At the ωB97M-V//r²SCAN+rVV10 level, the reaction O-SiMe2(NMe2)* + N2O → O-SiMe(NMe2)(OMe)* + N2 (oxidant's insertion; following O-H* + SiMe2(NMe2)2 → O-SiMe2(NMe2)* + HNMe2; the grafted Si is bonded to one O of the surface) on hydroxylated (101) surface of α-cristobalite SiO2, 4.9 OH nm⁻², all single silanols (in-plane supercell area 1.63 nm²) (remark: not checked against measurements) shows an adsorption energy before reaction (negative if bound) of -0.28 eV, an E_rxn (separated products vs. separated reactants) of -3.52 eV, an E(separated products, best site found) − E(separated reactants) of -3.67 eV, a reaction energy excluding product desorption (separated reactants to adsorbed products) of -3.69 eV and a desorption energy of the gas-phase product of 0.17 eV.

At the r²SCAN+rVV10 level, the reaction Si3H8(g) → Si2H5* + SiH3* (dissociative adsorption; Si2H5 goes to the Ge atom and SiH3 to the Si atom) at the two atoms of one dimer (bare Si and bare Ge) on Si(001)-(2×1):H surface, apart from the reacting sites (in-plane supercell area 2.36 nm²) (remark: not checked against measurements) shows an adsorption energy before reaction (negative if bound) of -0.61 eV and a reaction energy relative to the separated reactants of -2.52 eV.

According to r²SCAN+rVV10, the reaction SiH4(g) + H* → SiH3* + H2(g) (exchange with a surface group; the molecule's Si atom gives one of its own H atoms to the leaving group, and takes the surface's) at a surface Ga atom on GaN(0001):H (three out of four top-layer atoms carry H, 1.05 nm² simulation cell) (remark: not checked against measurements) has an adsorption energy before reaction (negative if bound) of -0.62 eV, an E_rxn (separated products vs. separated reactants) of -0.16 eV, a reaction energy excluding product desorption (separated reactants to adsorbed products) of -0.40 eV and a desorption energy of the gas-phase product of 0.24 eV.

At the RPBE//r²SCAN+rVV10 level, the reaction Ga(C2H5)3(g) → Ga(C2H5)2* + C2H5* (dissociative adsorption) at two neighbouring rebonded atoms at a step's foot (bare Si and bare Si) on otherwise H-covered Si(001)-(2×1) with SB steps (rebonded) (in-plane supercell area 4.73 nm²) (remark: not checked against measurements) shows an adsorption energy before reaction (negative if bound) of 0.14 eV and a reaction energy relative to the separated reactants of -2.24 eV.

At the RPBE//r²SCAN+rVV10 level, the etch step *HfF2 + HF(g) → *HfF2-F + H (on 1 O) (HF splitting its H-F bond; once the site has reacted with 2 HF) on clean (001)-oriented slab of monoclinic HfO2 (1.06 nm² slab cell) (remark: not checked against measurements; the surface is metastable, as it has a lower form) shows an adsorption energy before reaction (negative if bound) of -0.06 eV.

According to RPBE//r²SCAN+rVV10, the etch step (*Ge)(*GeH)2GeH + HBr(g) → (*Ge)(*GeH)2GeBr + H2(g) (HBr replacing H) on H/Ge(110) at a coverage of one H on every top-layer Ge atom (A_cell = 1.36 nm²) (remark: not checked against measurements) has a reactant adsorption energy (negative if bound) of 0.05 eV, an energy of reaction for infinitely separated reactants and products of -0.61 eV and a final-state energy relative to the separated reactants (products still adsorbed) of 0.21 eV.